DFT results

1. amorphous In-Ga-Zn oxide (In:Ga:Zn = 2:1:3), O atom (bonded to 2 In, 1 Ga and 1 Zn at 1.98 to 2.25 Å), defect-free, quenched sample 5: HSE06 on r2SCAN geometries (remark: such values missed their lab check; a learned potential made the glass) quadrupole coupling C_Q of ¹⁷O -2.30 MHz
2. amorphous-phase Ga$_2$O$_3$, O atom (bonded to 4 Ga at 1.91 to 2.25 Å), sample 5, generated by quenching, no defect introduced: r²SCAN (remark: such values missed their lab check; a learned potential made the glass; the sign means little, as η is near 1) quadrupole coupling C_Q of ¹⁷O 2.21 MHz, field-gradient asymmetry η 0.97
3. amorphous oxide with a metal composition of In:Ga:Zn = 2:3:1, O atom (bonded to 1 In, 2 Ga and 1 Zn; 3.65 Å from the defect) at interstitial H (charge -1; as H on metal; nearest metals In at 1.9 Å, In at 2.0 Å, Ga at 2.7 Å, In at 3.1 Å and Zn at 3.2 Å): LAK on r2SCAN geometries (remark: such values missed their lab check; a learned potential made the glass; usually not the lowest form at this charge; includes a lasting rearrangement of the glass) quadrupole coupling C_Q of ¹⁷O -2.77 MHz
4. amorphous In-Zn oxide (In:Zn = 1:3), O atom (bonded to 1 In and 3 Zn; 2.81 Å from the defect) at interstitial H (charge -1; as a hydroxyl; nearest metals In at 2.6 Å, Zn at 2.7 Å, In at 2.7 Å, Zn at 2.9 Å and Zn at 2.9 Å): r²SCAN (remark: such values missed their lab check; a learned potential made the glass; it may ionize in a larger cell; metals trap two of the electrons, and in HSE06 such forms are almost never as stable as charge +1; includes a lasting rearrangement of the glass; the sign means little, as η is near 1) quadrupole coupling C_Q of ¹⁷O 2.89 MHz, field-gradient asymmetry η 0.99
5. amorphous Ga-Zn oxide (Ga:Zn = 2:1), O atom (bonded to 3 Ga at 1.80 to 1.97 Å), defect-free, quenched sample 5: HSE06 on r2SCAN geometries (remark: such values missed their lab check; a learned potential made the glass) quadrupole coupling C_Q of ¹⁷O 6.03 MHz
6. a-GaZnO (Ga:Zn = 5:1), O atom (bonded to 2 Ga and 1 Zn; 3.39 Å from the defect) at an O vacancy (charge 0; the missing O was bonded to 3 Ga; nearest metals Ga at 1.5 Å, Ga at 1.7 Å, Ga at 2.4 Å, Ga at 3.1 Å and Ga at 3.4 Å): HSE06 on r2SCAN geometries (remark: such values missed their lab check; a learned potential made the glass) quadrupole coupling C_Q of ¹⁷O 5.25 MHz
7. a-InGaO (In:Ga = 2:1), O atom (bonded to 2 In and 2 Ga; 3.89 Å from the defect) at an O vacancy (charge +2; the missing O was bonded to 3 In and 1 Ga; nearest metals In at 2.3 Å, Ga at 2.4 Å, In at 2.5 Å, In at 3.2 Å and Ga at 3.5 Å): r²SCAN (remark: such values missed their lab check; a learned potential made the glass) quadrupole coupling C_Q of ¹⁷O 3.06 MHz, field-gradient asymmetry η 0.63
8. amorphous Ga-Zn oxide (Ga:Zn = 1:1), O atom (bonded to 1 Ga and 2 Zn; 3.76 Å from the defect) at interstitial H (charge +1; as a hydroxyl; nearest metals Ga at 2.4 Å, Zn at 2.5 Å, Ga at 2.6 Å, Zn at 3.1 Å and Zn at 3.1 Å): LAK on r2SCAN geometries (remark: such values missed their lab check; a learned potential made the glass; includes a lasting rearrangement of the glass) quadrupole coupling C_Q of ¹⁷O 4.66 MHz